Computed values

| Formula | Symmetry | System | Theory | Remark | Result |
|---|---|---|---|---|---|
| TiPtSi2 | Pmn21, #31 | - | DFT-PBEsol | - | atomic volume 14.2 Å³ per atom |
| Sn4S7Se | R3m, #160 | neutral S antisite on the Sn site (S_Sn) (next to 6 S), 24-atom host supercell, chemical potentials taken from the elemental phases | PBE+D3 | doubtful: it includes the strain energy of another functional's geometry | formation energy E_f 3.02 eV |